First-principles data

Formula & Case & Functional & Remark & Result \\
\hline
interstitial O in amorphous In-Ga-Zn oxide (In:Ga:Zn = 1:1:2) & at a site where it rests at charge 0 as a peroxide ion, with O bonded to Ga at 2.14 Å, Zn at 2.16 Å, In at 2.22 Å, and O bonded to Ga at 1.91 Å, Zn at 2.10 Å, Zn at 2.11 Å & DD-PBE0 & a learned potential made the glass; not checked against measurements, and a related check on crystals missed; a single hole may be bound too weakly; one site in one model & charge-state transition level (0/-1) under the CBM 0.88 eV; charge-state transition level (-1/-2) under the CBM 1.71 eV; charge-state transition level (0/-1) referenced to the VBM 2.50 eV; charge-state transition level (-1/-2) referenced to the VBM 1.68 eV \\
aqueous-phase Si–N bond cleavage by H2O in the silicon nitride model cluster Si(NH$_{2}$)$_{2}$(OH)-NH$_{2}$ & competing associative path, not the lowest found, 3 extra explicit waters, pure water & ωB97M-V/SMD//B3LYP-D4 & this method missed its lab check; ωB97M-V's Si-N barriers are far below those from measured etch rates & effective activation Gibbs energy at 25 °C (maximum rise above the lowest preceding minimum, reactants included) 62.3 kJ mol⁻¹ \\
aluminum antimonide & - & r2SCAN & - & interatomic separation r(Sb-Al) for the 4 Al atoms closest to Sb 2.68 Å; Sb–Al bond-stretching stiffness for each of the 4 Al atoms closest to Sb 5.0 eV/Å² \\
gas-phase reaction SnMe3(dmp) → SnMe3 + dmp & dmp: 3-dimethylaminopropyl & a collision-limit estimate on r²SCAN-D4//PBE0-D3(BJ) & not checked against measurements & log10 of the upper limit to the high-pressure-limit rate constant (s⁻¹) at 200 °C -7.5; log10 of the upper limit to the high-pressure-limit rate constant (s⁻¹) at 300 °C -2.5; log10 of the upper limit to the high-pressure-limit rate constant (s⁻¹) at 400 °C 0.9 \\